First-principles data

According to DFT-r2SCAN, OsCaBaO<sub>6</sub> in No. 143 has a volume of 13.2 Å³ per atom.
According to DFT-r2SCAN, Zn3HgW2O8 in P1 has a volume of 14.0 Å³ per atom.